Computed values

Compound  Space group  Case  Functional  Calculated electronic band gap [eV]
YPd2Mg3  P6/mmm  with the lattice vectors of YNi2Mg3  hybrid DFT (HSE06)  0.00